DFT results

crystal & case & method & length of the breaking O–H bond [angstrom] & Mayer bond order of the scissile oxygen–hydrogen bond & distance between the Rh and O atoms of the bond being made [angstrom] & MBO of the forming Rh–O bond & distance between the Rh and H atoms of the bond being made [angstrom] & MBO of the forming Rh–H bond \\
\hline
transition state of the gas-phase oxidative addition Rh(C2H4)2(acac) + H2O → RhH(C2H4)2(acac)(OH) & singlet path; acac: acetylacetonate & ωB97X-D3(BJ) & 1.42 & 0.29 & 2.04 & 0.63 & 1.73 & 0.28 \\